Calculated properties

When triclinic Sr2GeAsSb (space group P-1, no. 2) is calculated with rMS-RPBEl, the computed band gap is 0.00 eV.